DFT results

| Crystal | Symmetry | Functional | Hydrostatic piezoelectric coefficient [pC/N] | Least principal strain coefficient in a field along the polar axis [pC/N] | Largest piezoelectric shear coefficient of any cut [pC/N] | Largest coupling of a shear thickness vibration [%] |
|---|---|---|---|---|---|---|
| AlCaHSi | P3m1 | r²SCAN | 12.5 | -1.9 | 15.9 | 5.7 |